Simulation summary

An O atom (bonded to 3 In and 1 Zn; to 2 In and 2 Zn without the defect; 2.92 Å from the defect) at an O vacancy holding one H (charge -1; as H on metal; the missing O was bonded to 2 In, 1 Ga and 1 Zn; nearest metals In at 1.6 Å, In at 2.0 Å, Zn at 2.2 Å, Ga at 3.3 Å and Ga at 3.4 Å) in amorphous InGaZnO<sub>4</sub> was studied in r2SCAN meta-GGA (remark: not checked against measurements; a learned potential made the glass; metals trap two of the electrons, and in HSE06 such forms are almost never as stable as charge +1; without the cell's charged background, about 0.2 eV higher per unit of positive charge; with the core hole its sign may differ), where its initial-state O 1s core-level binding energy shift relative to the O average in the defect-free film equals -0.16 eV and its change in the atom's initial-state O 1s binding energy on introducing the defect equals 0.35 eV.

An O atom (bonded to 4 Zn; 2.87 Å from the defect) (the higher in shift of 2 such) at an O vacancy holding two H (charge +2; as one H on metal and a hydroxyl; the missing O was bonded to 2 Ga and 1 Zn; nearest metals Ga at 1.4 Å, Zn at 1.9 Å, Ga at 2.3 Å, Zn at 3.6 Å and Zn at 3.6 Å) in amorphous Ga-Zn oxide (Ga:Zn = 1:5) was studied in r2SCAN meta-GGA (remark: not checked against measurements; a learned potential made the glass; includes a lasting rearrangement of the glass; without the cell's charged background, about 0.2 eV higher per unit of positive charge; with the core hole its sign may differ), where its initial-state O 1s core-level binding energy shift relative to the O average in the defect-free film equals 0.10 eV and its change in the atom's initial-state O 1s binding energy on introducing the defect equals 0.00 eV.

An O atom (bonded to 4 In; 2.65 Å from the defect) at an O vacancy holding two H (charge 0; as two H on metals; the missing O was bonded to 4 In; nearest metals In at 2.1 Å, In at 2.2 Å, In at 2.3 Å, In at 2.3 Å and In at 3.4 Å) in amorphous In-Ga-Zn oxide (In:Ga:Zn = 10:1:1) was studied in r2SCAN meta-GGA (remark: not checked against measurements; a learned potential made the glass; with the core hole its sign may differ), where its initial-state O 1s core-level binding energy shift relative to the O average in the defect-free film equals -0.03 eV and its change in the atom's initial-state O 1s binding energy on introducing the defect equals 0.30 eV.

Within r2SCAN meta-GGA, an O atom (bonded to 1 In and 2 Ga; 2.89 Å from the defect) at an O vacancy (charge +2; the missing O was bonded to 3 In and 1 Zn; nearest metals In at 2.2 Å, In at 2.2 Å, In at 2.4 Å, Zn at 2.9 Å and In at 3.6 Å) in non-crystalline In–Ga–Zn oxide with [In]:[Ga]:[Zn] = 2:1:1 (remark: not checked against measurements; a learned potential made the glass; includes a lasting rearrangement of the glass; without the cell's charged background, about 0.2 eV higher per unit of positive charge; with the core hole its sign may differ) is found to have an initial-state O 1s core-level binding energy shift relative to the O average in the defect-free film of 0.43 eV and a change in the atom's initial-state O 1s binding energy on introducing the defect of 0.54 eV.

An O atom (bonded to 2 Ga and 1 Zn; 2.90 Å from the defect) at an O vacancy holding two H (charge +2; as one H on metal and a hydroxyl; the missing O was bonded to 2 Ga and 1 Zn; nearest metals Ga at 1.8 Å, Zn at 1.9 Å, Ga at 2.0 Å, Ga at 3.2 Å and Ga at 3.4 Å) in non-crystalline In–Ga–Zn oxide with [In]:[Ga]:[Zn] = 1:1:4 was studied in r2SCAN meta-GGA (remark: not checked against measurements; a learned potential made the glass; without the cell's charged background, about 0.2 eV higher per unit of positive charge; with the core hole its sign may differ), where its initial-state O 1s core-level binding energy shift relative to the O average in the defect-free film equals 0.29 eV and its change in the atom's initial-state O 1s binding energy on introducing the defect equals 0.34 eV.

An O atom (bonded to 3 In; 3.39 Å from the defect) at interstitial H (charge +1; as a hydroxyl; nearest metals In at 2.5 Å, In at 2.7 Å, In at 2.7 Å, Ga at 2.8 Å and Ga at 2.9 Å) in amorphous ternary oxide containing indium and gallium in a mole ratio of 3 to 1 was studied in r2SCAN meta-GGA (remark: not checked against measurements; a learned potential made the glass; includes a lasting rearrangement of the glass; without the cell's charged background, about 0.2 eV higher per unit of positive charge; with the core hole its sign may differ), where its initial-state O 1s core-level binding energy shift relative to the O average in the defect-free film equals -0.38 eV and its change in the atom's initial-state O 1s binding energy on introducing the defect equals -0.02 eV.

Within r2SCAN meta-GGA, an O atom (neighbours Ga at 1.85 Å (which has 4 O), Zn at 1.98 Å (3 O), Zn at 2.01 Å (4 O), Zn at 2.29 Å (4 O); 2.66 Å from the defect) at an O vacancy holding one H (charge -1; as H on metal; the missing O was bonded to 1 In and 2 Zn; nearest metals Zn at 1.6 Å, Zn at 1.9 Å, In at 2.0 Å, Zn at 3.0 Å and Zn at 3.1 Å) in amorphous In-Ga-Zn oxide (In:Ga:Zn = 1:1:2) (remark: not checked against measurements; a learned potential made the glass; it may ionize in a larger cell; metals trap two of the electrons, and in HSE06 such forms are almost never as stable as charge +1; without the cell's charged background, about 0.2 eV higher per unit of positive charge; with the core hole its sign may differ) is found to have an initial-state O 1s core-level binding energy shift relative to the O average in the defect-free film of -0.09 eV and a change in the atom's initial-state O 1s binding energy on introducing the defect of -0.53 eV.

Within r2SCAN meta-GGA, an O atom (bonded to 1 In and 3 Zn; 3.96 Å from the defect) at interstitial H (charge +1; as a hydroxyl; nearest metals Zn at 2.4 Å, In at 2.5 Å, Ga at 2.5 Å, Ga at 2.5 Å and Zn at 2.6 Å) in non-crystalline In–Ga–Zn oxide with [In]:[Ga]:[Zn] = 2:1:2 (remark: not checked against measurements; a learned potential made the glass; without the cell's charged background, about 0.2 eV higher per unit of positive charge; with the core hole its sign may differ) is found to have an initial-state O 1s core-level binding energy shift relative to the O average in the defect-free film of -0.16 eV and a change in the atom's initial-state O 1s binding energy on introducing the defect of 0.13 eV.